DFT results

We ran r2SCAN meta-GGA on BeS2Zn [I-42d] and found that its electronic permittivity by r2SCAN is 5.24. When ordered inverse spinel magnesium gallate [P4122] is calculated with r2SCAN meta-GGA, the electronic permittivity by r2SCAN is 3.57. We ran r2SCAN meta-GGA on AlB3CaO7 [P3m1] and found that its electronic permittivity by r2SCAN is 3.08. When Br4CdNa2 [Cmmm] is calculated with r2SCAN meta-GGA, the electronic permittivity by r2SCAN is 3.07. When zinc fluorosilicate [R-3] is calculated with r2SCAN meta-GGA, the electronic permittivity by r2SCAN is 2.09. When K4O3Zn [Cc] is calculated with r2SCAN meta-GGA, the electronic permittivity by r2SCAN is 2.90. We ran r2SCAN meta-GGA on Cs2F2SZn [Pnma] and found that its electronic permittivity by r2SCAN is 2.92. When Ge4HgTe5 [P3m1] is calculated with r2SCAN meta-GGA, the electronic permittivity by r2SCAN is 35.19. When CdP2Sr2 [Cmc21] is calculated with r2SCAN meta-GGA, the electronic permittivity by r2SCAN is 8.02. When platinum(IV) sulfate [C2/m] is calculated with r2SCAN meta-GGA, the electronic permittivity by r2SCAN is 3.48. We ran r2SCAN meta-GGA on S5Sb4Te [Pmn21] and found that its electronic permittivity by r2SCAN is 11.26. When defect chalcopyrite mercury indium selenide is calculated with r2SCAN meta-GGA, the electronic permittivity by r2SCAN is 7.70. When H4I5In4N [P-4] is calculated with r2SCAN meta-GGA, the electronic permittivity by r2SCAN is 6.08. When AlVO4 [Cmm2] is calculated with r2SCAN meta-GGA, the electronic permittivity by r2SCAN is 5.32. When ThVO4Cl [C2/m] is calculated with r2SCAN meta-GGA, the electronic permittivity by r2SCAN is 4.03. We ran r2SCAN meta-GGA on BiGaO3 [Pc] and found that its electronic permittivity by r2SCAN is 5.04. We ran r2SCAN meta-GGA on AsGeO6Y [P312] and found that its electronic permittivity by r2SCAN is 3.65. We ran r2SCAN meta-GGA on Rb2ZnSnSe4 [I-42m] and found that its electronic permittivity by r2SCAN is 4.99. When As2GaY [Pmc21] is calculated with r2SCAN meta-GGA, the electronic permittivity by r2SCAN is 13.79. When zinc cyanamide [R-3m] is calculated with r2SCAN meta-GGA, the electronic permittivity by r2SCAN is 4.51. When CaSnO3 [Pnma] is calculated with r2SCAN meta-GGA, the electronic permittivity by r2SCAN is 3.94. We ran r2SCAN meta-GGA on Na2SnGeI3Br3 [P21/m] and found that its electronic permittivity by r2SCAN is 4.44. When Hg6O24PbSrTi8 [R3] is calculated with r2SCAN meta-GGA, the electronic permittivity by r2SCAN is 6.21. Measurements on AlSb (F-43m) find an electronic permittivity of 10.2 (cubic). When aluminum antimonide is calculated with r2SCAN meta-GGA, the electronic permittivity by r2SCAN is 10.15.